A two-dimensional (2D) nanosheet of Janus PtSSe in P3m1, #156 (2-layer slab) was studied in PBE+D3(BJ) (remark: doubtful), where its valence band maximum below the vacuum level equals 5.67 eV.
Within PW91, C-site P (site 1 of 3) in a sheet of PbSi₃C₃Sn (with 16.7% phosphorus) (remark: doubtful) is found to have a density of states N(E) averaged over approximately E_F ± 0.4 eV of 0.110 states/eV per atom.
The (110) face of Fe₂PtCo in Pmmm, #47 (slab thickness = 8.5 Å) was studied in PET-OMat-S (machine-learned potential), where its E_surf equals 1.82 J m⁻².
ScAlN₂ in P4/mmm, #123 was studied in PET-OMAD-S (machine-learned potential), where its highest phonon frequency at q = 0 for the cell used in the calculation equals 625.0 cm⁻¹ and its formation energy referenced to the Fm3̄m phases of ScN and AlN equals 186.7 meV per atom.
Within HSEsol, a sheet of HfZrN2I2 in R3m (1 layer) (remark: doubtful) is found to have a valence band maximum below the vacuum level of 5.60 eV.
Within r²SCAN+rVV10, the (112̄0) face of In₃GaN₃As in P3m1, #156 (slab thickness = 5.4 Å) is found to have an electron affinity of 4.70 eV.
Within r²SCAN, the (0001) face of InCu₃O₂ in R3̄m, #166 (slab thickness = 6.5 Å) is found to have a calculated bandgap of 1.04 eV.
FeNi3O4 in Pm-3m was studied in GGA-PBE (remark: not the ground state; doubtful), where its density of states N(E) averaged over approximately E_F ± 0.4 eV equals 0.820 states/eV per atom and its spin polarization near E_F equals -61.14 %.
WS₃ (tungsten trisulfide) in P4/ncc, #130 was studied in HSE, where its calculated minimum direct band gap equals 1.349 eV.
Within DFT-LDA, the (112̄0) face of ferroelectric lithium niobate (slab thickness = 5.2 Å) is found to have a calculated minimum direct band gap of 3.425 eV. As measured, bulk LiNbO3 (R3c) has a smallest direct gap of 3.8 eV (single crystal, optical absorption).
Within DFT-LDA, Si2GeC in P3m1 (remark: doubtful: the cell and its end members may not have kept one structure) is found to have a formation energy referenced to the P63mc phases of SiC and SiGe of 466.1 meV per atom.
Within r²SCAN+D3(BJ), a two-dimensional (2D) nanosheet of Sb₄SSeTe₄ in C2/m, #12 (1L nanosheet) is found to have a valence band maximum below the vacuum level of 5.02 eV.